Calculated properties

With DFT-PBEsol, we obtain for BaHSeI (space group P63mc) (remark: without LO-TO splitting) a highest zone-center phonon of 2342 cm⁻¹. With PET-OMat-S (machine-learned potential), we obtain for Ir2Co2PtAl5 (space group C2/m, No. 12) (remark: without LO-TO splitting) a highest zone-center phonon of 360 cm⁻¹. Calculations on ordered Mg0.25Cd0.25Zn0.25Hg0.25Te (space group Pmm2, No. 25) with DFT-r2SCAN (remark: without LO-TO splitting) yield a highest zone-center phonon of 275 cm⁻¹. Calculations on Ti2FePd9 (space group P4/mmm, No. 123) with PET-OMat-S (machine-learned potential) (remark: without LO-TO splitting) yield a highest zone-center phonon of 226 cm⁻¹. With PET-OMat-S (machine-learned potential), we obtain for Ba3MnO4 (space group R-3c, No. 167) (remark: without LO-TO splitting) a highest zone-center phonon of 502 cm⁻¹. With SevenNet-0+D3(BJ) (machine-learned potential), we obtain for K3MnO4 (space group I-42m, No. 121) (remark: without LO-TO splitting) a highest zone-center phonon of 719 cm⁻¹. Calculations on CH2ClI (space group Pna21) (at 2 GPa) with rVV10 (remark: without LO-TO splitting) yield a highest zone-center phonon of 3131 cm⁻¹. With SevenNet-l3i5 (machine-learned potential), we obtain for EuNi2Ga (space group P6_3/mmc, No. 194) (remark: without LO-TO splitting) a highest zone-center phonon of 253 cm⁻¹. With DFT-PBEsol, we obtain for Tl2PdO2 (space group Immm) (remark: without LO-TO splitting) a highest zone-center phonon of 451 cm⁻¹. With MACE-MPA-0 (machine-learned potential), we obtain for ordered Hg0.25Mg0.75S0.25Te0.75 (space group R3m, No. 160) (remark: without LO-TO splitting) a highest zone-center phonon of 337 cm⁻¹. Calculations on PdAu3In6 (space group P3m1, No. 156) with MACE-MPA-0 (machine-learned potential) (remark: without LO-TO splitting) yield a highest zone-center phonon of 148 cm⁻¹. Calculations on MnFe4Pt3Co4 (space group Pmmm) with MACE-MPA-0 (machine-learned potential) (remark: without LO-TO splitting) yield a highest zone-center phonon of 234 cm⁻¹. With DFT-PBEsol, we obtain for U2Cu2In (space group P4/mbm) (remark: not the ground state; without LO-TO splitting) a highest zone-center phonon of 215 cm⁻¹. With MACE-MPA-0 (machine-learned potential), we obtain for EuNi4Sb2 (space group R-3m, No. 166) (remark: without LO-TO splitting) a highest zone-center phonon of 218 cm⁻¹. With DFT-PBEsol, we obtain for Zr4Ni5Au3Sn4 (space group P-43m, No. 215) (remark: without LO-TO splitting) a highest zone-center phonon of 206 cm⁻¹. With PET-OMat-S (machine-learned potential), we obtain for ordered BaGa0.5Al0.5 (space group R3m, No. 160) (remark: without LO-TO splitting) a highest zone-center phonon of 264 cm⁻¹. Calculations on Mg2CuHg3O6 (space group C2/m) with DFT-r2SCAN (remark: without LO-TO splitting) yield a highest zone-center phonon of 696 cm⁻¹. Calculations on Ir4Sb4TeS3 (space group R3) with DFT-PBEsol (remark: without LO-TO splitting) yield a highest zone-center phonon of 331 cm⁻¹. Calculations on C12H9NOS2 (space group P21/c) with r2SCAN+D3(BJ) (remark: without LO-TO splitting) yield a highest zone-center phonon of 3267 cm⁻¹. Calculations on Ba2SnSe2S2 (space group P2_1/m, No. 11) with SevenNet-l3i5 (machine-learned potential) (remark: without LO-TO splitting) yield a highest zone-center phonon of 328 cm⁻¹. With vdW-DF-C09, we obtain for CsGeBiI6 (space group P312, No. 149) (remark: doubtful: it relaxed to a cell whose proportions differ from the given one's by over 8%; without LO-TO splitting) a highest zone-center phonon of 151 cm⁻¹. With MACE-MPA-0 (machine-learned potential), we obtain for FeRh2Al4 (space group I4/mmm, No. 139) (remark: without LO-TO splitting) a highest zone-center phonon of 359 cm⁻¹. Calculations on ordered YSc0.5Al0.5N2 (space group Cmmm, No. 65) with DFT-PBEsol (remark: without LO-TO splitting) yield a highest zone-center phonon of 666 cm⁻¹. Calculations on CdGaSbTe (space group R3m, No. 160) with PET-OMAD-S (machine-learned potential) (remark: without LO-TO splitting) yield a highest zone-center phonon of 204 cm⁻¹. Calculations on ordered V3Al0.5Ga0.5 (space group Amm2, No. 38) with SevenNet-0 (machine-learned potential) (remark: without LO-TO splitting) yield a highest zone-center phonon of 256 cm⁻¹. Calculations on LuSiO (space group R-3m, No. 166) with SevenNet-0 (machine-learned potential) (remark: without LO-TO splitting) yield a highest zone-center phonon of 401 cm⁻¹. Calculations on Sn2Ge2Si3 (space group R3m, No. 160) with SevenNet-l3i5 (machine-learned potential) (remark: without LO-TO splitting) yield a highest zone-center phonon of 408 cm⁻¹. Calculations on Ti4CoAg (space group P4/mmm, No. 123) with MACE-MPA-0 (machine-learned potential) (remark: without LO-TO splitting) yield a highest zone-center phonon of 298 cm⁻¹. With DFT-HSE06, we obtain for CdSnGePAs (space group P1, No. 1) (remark: without LO-TO splitting) a highest zone-center phonon of 334 cm⁻¹. With Stillinger-Weber (force field), we obtain for Cd2HgS2Te (space group Imm2, No. 44) (remark: without LO-TO splitting) a highest zone-center phonon of 363 cm⁻¹. Calculations on SrPd3Ge (space group Imma, No. 74) with DFT-PBEsol (remark: without LO-TO splitting) yield a highest zone-center phonon of 296 cm⁻¹. With HSE03, we obtain for TaIr (space group Cmcm) (remark: without LO-TO splitting) a highest zone-center phonon of 186 cm⁻¹.